Q: What does PET-MAD-S 1.6 (machine-learned potential) give for InAuHf [F-43m]?
A: The incompressibility is 118 GPa.